We ran HSE06 on a freestanding sheet of CaPb₂O₂Cl₂ (No. 12) (thickness 1 layer) and found that its VBM depth below vacuum is 6.80 eV.

We ran r2SCAN on the (110) surface of pyroxene-type FeGeO₃ (13.0-Å-thick slab) and found that its N(E) within ~0.2 eV of EF is 0.115 states/eV per atom, its spin polarization ratio near the Fermi energy is -91.99 % and its maximum local spin moment is 3.601 μB.